We ran PBEsol on Al_{Co} in Nb₂CoSi₂ [C2/m] (sublattice concentration 1/6) and found that its ΔE_sub is 1.44 eV.
We ran HSE06 on V_{Cl}⁰ in YH₂Cl [P6/mmm] (32-atom supercell) and found that its computed width of the largest electronic gap close to EF is 1.083 eV and its computed ε(lowest unoccupied) − ε(highest occupied) is 0.000 eV.
When Al_{Sn} in LiNbOsSn [F4̄3m] (dopant: Al, 12.5%) is calculated with r²SCAN, the cell parameter a is 6.309 Å, the average nearest-neighbor distance at the 8-coordinate dopant site is 2.681 Å and the atomic volume change ΔΩ/Ω0 is -0.991 %.
We ran HSE06 on HfNb₂CN₂ [I4mm] and found that its density of states N(E) averaged over approximately EF ± 0.4 eV is 0.221 states/eV per atom.
We ran HSE06 on As_{Nb}⁰ (site 1 of 6) in TaNb₃AsP₃ [Cm] (relative to the pure elements, supercell of 32 atoms) (remark: doubtful: it includes the strain energy of another functional's geometry) and found that its energy of formation is 5.05 eV.
When Bi₂SnO₅ [Cmc2₁] is calculated with HSE06, the cell parameter a is 16.61 Å, the length of lattice vector b is 5.650 Å, the cell length c is 5.572 Å, the density is 7.836 g/cm^3, the mean nearest-neighbour (NN) spacing is 2.030 Å and the average distance from Sn to its 4 nearest neighbors is 1.951 Å.
When a (010)-oriented SnGe₃Se₃Te surface [Cm] (10.1 Å thick) is calculated with PBEsol, the electron affinity χ is 4.17 eV.
We ran PBEsol on MoGeSi [P4/nmm] and found that its ΔHf is -0.41 eV/atom.
When a (100)-oriented LiSrBi surface [P4/nmm] (9.6 Å thick) is calculated with HSE06, the computed band-gap energy is 0.74 eV.
When V_{N}⁰ (next to 1 Mo, 2 Ti and 3 Zr) in Zr₃TiMo₂N₆ [P1̄] (36-atom supercell) is calculated with r²SCAN, the density of states N(E) averaged over approximately EF ± 0.4 eV is 0.409 states/eV per atom.
When Cᵢ⁰ in Sr₃Ca₄Zn [P4/mmm] (32-atom supercell) is calculated with PBEsol, the density of states N(E) averaged over approximately EF ± 0.4 eV is 1.098 states/eV per atom.
When a two-dimensional structure of ZrSHBr [R3m] (layer count 2) is calculated with HSE06+D3(BJ), the computed minimum direct band gap is 1.428 eV.